[r2SCAN] K3NaZn2Sn2 (Pm, No. 6): unit-cell parameter a = 6.502 angstrom, length of lattice vector b = 6.070 angstrom, lattice constant c = 6.975 angstrom